Computed values

We ran DFT-PBEsol on the (11-20) surface plane of HgSbAs [R3m] (film thickness 5.8 Å) and found that its electron work function is 4.49 eV. When a (001) film of Sc6Ag5Sn (about 7 Å thick ({110} on the underlying cubic axes)) is calculated with DFT-PBEsol, the electron work function is 3.71 eV. We ran DFT (r2SCAN) on a (101) film of TaCu (about 10 Å thick ({221} on the underlying cubic axes)) and found that its electron work function is 4.56 eV. When the (101) surface plane of Cu<sub>5</sub>Rh [P4/mmm] (film thickness 10.0 Å) is calculated with HISS, the electron work function is 4.44 eV. We ran DFT (r2SCAN) on a 2D sheet of Sn<sub>2</sub>VS<sub>6</sub> [R-3] (2 layers thick) and found that its electron work function is 6.17 eV. We ran vdW-DF2 on a thin film exposing the (110) face of calcium triphosphide (approximately 11 Å thick) and found that its electron work function is 3.98 eV. We ran mBEEF on the (10-10) surface of LaScPd2Ga2 [P-3m1] (11.5 Å film) and found that its electron work function is 4.36 eV. When the (010) surface plane of La<sub>6</sub>SbBi<sub>5</sub> [C2/m] (film thickness 13.9 Å) is calculated with DFT-PBEsol, the electron work function is 3.55 eV. We ran hybrid DFT (HSE06) on a thin film exposing the (101) face of WTi<sub>2</sub>Si<sub>2</sub> (approximately 11 Å thick, indexed in the ordered unit cell, with Nb on the outermost Ti sites) and found that its electron work function is 3.95 eV. We ran DFT (LDA) on the (010) surface plane of tungsten diarsenide [Cmc2<sub>1</sub>] (film thickness 11.7 Å) and found that its electron work function is 4.97 eV. We ran r2SCAN+SOC on the (110) surface plane of InZnAuSc [F-43m] (film thickness 9.4 Å) and found that its electron work function is 4.27 eV. When the (11-20) surface of RbPdF6 [R-3m] (3.9 Å film) is calculated with r2SCAN+rVV10, the electron work function is 9.01 eV.